Simulation summary

formula	system	theory	result
an intermediate of the gas-phase ligand exchange TiBr4 + Al(CH3)2Cl → TiBr3Cl + Al(CH3)2Br	singlet, with both the old and the new bonds	ωB97X-D3(BJ)	Ti-Br distance (bond that the reaction breaks) 2.53 Å; Ti-Br Mayer bond order (bond that the reaction breaks) 0.74; Al-Cl distance (bond that the reaction breaks) 2.26 Å; Al-Cl Mayer bond order (bond that the reaction breaks) 0.64; Ti-Cl distance (bond that the reaction forms) 2.48 Å; Ti-Cl Mayer bond order (bond that the reaction forms) 0.62
metathesis reaction TiBr4 + SiCl4 → TiBr3Cl + SiBrCl3 in the gas phase	-	ωB97X-D3(BJ)	Ti-Br distance (reacting bond in the first reactant) 2.30 Å; Ti-Br Mayer bond order (reacting bond in the first reactant) 1.24; Hirshfeld charge on the Ti in the first reactant 0.30 e; Si-Cl distance (reacting bond in the second reactant) 2.02 Å; Si-Cl Mayer bond order (reacting bond in the second reactant) 1.25; Hirshfeld charge on the Si in the second reactant 0.34 e
the transition state of the gas-phase silylation TiBr4 + SiH4 → Ti(SiH3)Br3 + HBr	singlet path	ωB97X-D3(BJ)	Ti-Br distance (breaking bond) 2.72 Å; Ti-Br Mayer bond order (breaking bond) 0.55; H-Si distance (breaking bond) 2.06 Å; H-Si Mayer bond order (breaking bond) 0.13; Ti-Si distance (forming bond) 2.63 Å; Ti-Si Mayer bond order (forming bond) 0.82
the gas-phase protolysis TiBr4 + CH3CH(CH3)OH → Ti(CH3CH(CH3)O)Br3 + HBr	-	ωB97X-D3(BJ)	Ti-Br distance (reacting bond in the first reactant) 2.30 Å; Ti-Br Mayer bond order (reacting bond in the first reactant) 1.24; Hirshfeld charge on the Ti in the first reactant 0.30 e; H-O distance (reacting bond in the second reactant) 0.96 Å; H-O Mayer bond order (reacting bond in the second reactant) 0.98
gas-phase proton-transfer reaction TiBr4 + N2H4 → Ti(NH2NH)Br3 + HBr	-	ωB97X-D3(BJ)	Ti-Br distance (reacting bond in the first reactant) 2.30 Å; Ti-Br Mayer bond order (reacting bond in the first reactant) 1.24; Hirshfeld charge on the Ti in the first reactant 0.30 e; H-N distance (reacting bond in the second reactant) 1.02 Å; H-N Mayer bond order (reacting bond in the second reactant) 0.99
the transition state of the gas-phase ligand exchange TiBr4 + Al(C2H5)3 → Ti(C2H5)Br3 + Al(C2H5)2Br	singlet path, step 2 of 2	ωB97X-D3(BJ)	Ti-Br distance (bond that the reaction breaks) 2.87 Å; Ti-Br Mayer bond order (bond that the reaction breaks) 0.36; Al-C distance (bond that the reaction breaks) 2.92 Å; Al-C Mayer bond order (bond that the reaction breaks) 0.07; Ti-C distance (bond that the reaction forms) 2.07 Å; Ti-C Mayer bond order (bond that the reaction forms) 1.07
metathesis reaction TiBr4 + Al(CH3)2Cl → TiBr3Cl + Al(CH3)2Br in the gas phase	-	ωB97X-D3(BJ)	Ti-Br distance (reacting bond in the first reactant) 2.30 Å; Ti-Br Mayer bond order (reacting bond in the first reactant) 1.24; Hirshfeld charge on the Ti in the first reactant 0.30 e; Al-Cl distance (reacting bond in the second reactant) 2.11 Å; Al-Cl Mayer bond order (reacting bond in the second reactant) 1.14; Hirshfeld charge on the Al in the second reactant 0.58 e
gaseous TiBr⁺	triplet, cation of: titanium monobromide	ωB97X-D3(BJ)	Ti-Br distance 2.320 Å